r2SCAN run on CdHg4O16PbSn3Zn3 (space group P2), (100) face finished: surface energy = 1.03 J/m²
r2SCAN run on NbW9 (space group P2/m), (10-2) face finished: surface energy = 3.65 J/m²
r2SCAN run on TiRhAs (space group Pnma), (101) surface finished: surface energy = 1.77 J/m²
r2SCAN run on Zr3P (space group I-4), (100) surface finished: surface energy = 1.89 J/m²
r2SCAN run on Be2Ni2RuTh (space group Cmmm), (201) face, spin-paired calculation finished: surface energy = 2.05 J/m²
r2SCAN run on Hf6O16ThZr (space group P-42m), (110) face finished: surface energy = 1.12 J/m²
r2SCAN run on HfTa3N6 (space group P21/m), (10-2) surface finished: surface energy = 1.47 J/m²
r2SCAN run on BeCuLaS7Si2 (space group P31), (10-10) face finished: surface energy = 0.39 J/m²
r2SCAN run on Be2Ni2RuZr (space group Cmmm), (021) face, spin-paired calculation finished: surface energy = 2.62 J/m²
r2SCAN run on Ta2N3F (space group P21), (100) surface finished: surface energy = 1.09 J/m²
r2SCAN run on MgNTi3 (space group Pm-3m), (100) face finished: surface energy = 1.80 J/m²
LDA run on Be2Ni2RuTm (space group Cmmm), (221) face, spin-paired calculation finished: surface energy = 2.51 J/m²
r2SCAN run on RuZr3 (space group P4/mmm), (110) face finished: surface energy = 1.69 J/m²
r2SCAN run on CsK2LuNb2O8 (space group P-3), (01-11) face finished: surface energy = 0.51 J/m²
r2SCAN run on Er2Ir3Mg (space group P4/mmm), (110) face finished: surface energy = 1.75 J/m²
r2SCAN run on Ti3P (space group I-4), (310) surface finished: surface energy = 2.24 J/m²
r2SCAN run on PbHg3CdZn4Sn3O16 (space group P1), (110) surface finished: surface energy = 0.79 J/m²
r2SCAN run on Tl2Ge2O7 (space group C2/m), (001) surface finished: surface energy = 0.71 J/m²
r2SCAN run on Hf6PtAlSb (space group P-6), (21-30) surface finished: surface energy = 2.01 J/m²
r2SCAN run on Al2O7SiSr2 (space group P-421m), (201) face finished: surface energy = 1.06 J/m²
LDA run on PaNi2OsBe2 (space group Cmmm), (131) surface, no spin finished: surface energy = 2.54 J/m²
r2SCAN run on NTc4 (space group C2/m), (001) face finished: surface energy = 1.93 J/m²
r2SCAN run on Sr7In3O2 (space group Cmmm), (010) surface finished: surface energy = 0.55 J/m²
r2SCAN run on MgNZr3 (space group P3m1), (10-12) face finished: surface energy = 1.38 J/m²